Compound  Case  Functional  Hole mass (harmonic mean over directions) [m_e]  Energy relative to the unstrained cell [meV/atom]  Uniaxial stress, positive in tension [GPa]
β-germanium nitride  +2% uniaxial strain along [0001]  PBE  1.533  5.291  6.702